Computed values

[PBE+D3(BJ)] ordered TiCl1.5I1.5 (Pm), +1.5% uniaxial deformation along [010]: highest spin moment of any atom = 0.036 Bohr magnetons, strain energy = 0.672 meV per atom, uniaxial stress σ (positive in tension) = 0.761 GPa
[DFT (PBEsol)] ordered WTe0.75S1.25, 2D sheet, under an in-plane biaxial strain of -1.5%: average nearest-neighbor distance = 2.480 angstrom, out-of-plane distance between the outermost atoms = 3.499 angstrom, shortest bond length from W to its first coordination sphere = 2.366 angstrom, distance from tungsten to the furthest atom in its first coordination sphere = 2.814 angstrom
[DFT (PBEsol)] ordered Hf0.25Ti0.75Si (Pmc2_1): N(E) within ~0.4 eV of EF = 0.380 states/eV per atom, total energy with respect to the Pm configuration with 30% unlike-atom pairs = 7.601 meV per atom
[WC] indium gallium arsenide In4Ga3As7 (R3m), R3m-type order, 43% pairs of dissimilar atoms (remark: doubtful: it includes the strain energy of another functional's geometry): total energy with respect to the R3m configuration with 29% unlike-atom pairs = 0.472 meV per atom
[DFT (PBEsol)] AuAg3Sn4 (C2/m): formation energy per atom = -0.01 eV/atom
[DFT (PBE)] Na2LiCo3O6 (C2/m), -3% biaxial strain in the (001) plane: computed E_gap = 0.93 eV
[MACE-MPA-0 (machine-learned potential)] Ni-Fe-Sn compound Ni3Fe3Sn2 (P-6m2): VRH shear modulus G = 51.71 GPa, Hill Young's modulus EH = 137.7 GPa, elastic modulus C11 = 196.5 GPa, elastic modulus C12 = 109.0 GPa, elastic modulus C13 = 91.36 GPa, elastic modulus C33 = 255.6 GPa
[WC] HfTi2Fe (P4/mmm): N(E) within ~0.2 eV of EF = 1.044 states/eV per atom, average vF = 3.036 10⁵ m/s
[DFT (PBE)] SrCaFeBiO6 (F-43m), on the lattice of BaCaFeBiO6 (remark: doubtful): N(E) within ~0.2 eV of EF = 0.217 states/eV per atom, spin polarisation near the Fermi level = -78.47 %
[DFT (PBE)] potassium scandium iodide K3ScI6 (Fm-3m): cell volume per atom = 48.4 Å^3/atom
[PBE0] Sc3In2N5 (I4/mmm), -3% biaxial strain in the (001) plane: computed E_gap = 1.92 eV
[rSCAN] ordered GeS0.25Se0.75 (Pm), +2.4% biaxial strain parallel to (001): computed minimum direct energy gap = 1.281 eV
[DFT (PBE)] Au-Hg-Sn compound AuHgSn8 (C222), -1.6% uniaxial deformation along [100]: cell volume per atom = 27.2 Å^3/atom
[GLLB-SC] CuAu-ordered Ga0.5Al0.5N (P-4m2), -0.5% biaxial strain parallel to (110): computed E_gap = 4.30 eV
[r2SCAN meta-GGA] Si5C3 (Cm): cell volume per atom = 12.3 Å^3/atom
[DFT (PBE)] manganese cobalt oxide Mn3Co2O5 (R-3m), -0.75% biaxial strain parallel to (11-20): N(E) within ~0.2 eV of EF = 0.901 states/eV per atom, spin polarisation near the Fermi level = -21.46 %, highest spin moment of any atom = 4.191 Bohr magnetons, strain energy = -0.159 meV per atom, average in-plane stress (tensile positive) = -0.179 GPa